At the HSE06+D3 level, SiI₃At (space group Pmn2₁) (at 4 GPa) shows a calculated band gap of 2.3 eV.
According to PBEsol, CuAuSn (space group I4/mmm) (+2% biaxial strain in the (001) plane) has a calculated band gap of 0.0 eV.
According to r²SCAN, NbGeC₂ (space group P3m1) (+2% biaxial strain in the (0001) plane) has a density of states within about 0.4 eV of the Fermi energy of 0.299 states/eV per atom, an E(ε) − E(0) of 11.65 meV per atom and an average of the two in-plane principal stresses (tension taken as positive) of 7.083 GPa.
At the HSE06+D3(BJ) level, C10H6As4Te4 (space group Fmmm) shows a calculated band gap of 0.7 eV.
At the MACE-MPA-0 (machine-learned potential) level, Ta₄Au (space group Fmmm) shows a V/N of 18 Å3/atom.
According to vdW-DF3-opt2, TaPtS₃Se (space group P3m1) has a V/N of 20 Å3/atom.
According to HSE06, alpha-cristobalite GeO₂ (space group P4₁2₁2) (-2.4% uniaxial strain along [110], other dimensions held) has a calculated minimum direct band gap of 5.334 eV and a harmonic mean of the directional hole effective masses of 2.549 m_0. Measurements on unstrained GeO2 (rutile, P42/mnm) find a band gap of 4.68 eV.
At the PBEsol+DMFT level, Fe₄MnPd₃ (space group P4/mmm) shows a highest long-lived on-site d-electron moment in the paramagnetic (PM) phase of 3.445 μ_B and a maximum equal-time d-shell moment of 3.642 μ_B.
According to PBEsol, B₅AlN₄P₂ (space group R3) has a V/N of 9 Å3/atom.
According to r²SCAN, AlCu₅ (space group P2/m) has a V/N of 12 Å3/atom.
According to r²SCAN, HgTa2O6 (space group P42/mnm) has a V/N of 13 Å3/atom.
At the PET-MAD-S 1.6+D3(BJ) (machine-learned potential) level, Mg₂SnTe₄ (space group I4̄2m) shows a V/N of 35 Å3/atom.
According to PET-OMAD-S+D3(BJ) (machine-learned potential), Hf₃Si₃N₈ (space group C2) has an incompressibility of 181 GPa.
According to r²SCAN, W2Co2Ni3 (space group Cmmm) (spins parallel) has a magnetic moment of 0.8 μ_B/atom.
At the SG4 level, Sr₂SH₂ (space group P3̄m1) (+6.75% shear strain between [1-100] and [0001]) shows a calculated minimum direct band gap of 2.762 eV.
At the r²SCAN level, Co₄Pt₃Mn₂ (space group C2/m) (-3.6% biaxial strain in the (001) plane) (remark: doubtful) shows a V/N of 13 Å3/atom.